Calculated properties

Calculations on Sn2Mo2Se7S [Pm] with r2SCAN+rVV10 (remark: doubtful: it includes the strain energy of another functional's geometry) yield an E_f of -0.4 eV per atom. Calculations on Sc2O3 [R-3c] with DFT (PBEsol) yield an E_f of -3.6 eV per atom. In experiments on Sc2O3 (C-type (bcc), Ia-3), the formation enthalpy is -1909 kJ/mol (298.15 K).